Calculations on monoclinic K1 O6 Sn1 Ti1 Zr1 (space group Cm) with r2SCAN (remark: doubtful: it includes the strain energy of another functional's geometry) yield a KTiSn<sub>2</sub>O<sub>6</sub>–KTiZr<sub>2</sub>O<sub>6</sub> mixing energy (Amm2 endmembers as reference) of -28.65 meV atom⁻¹.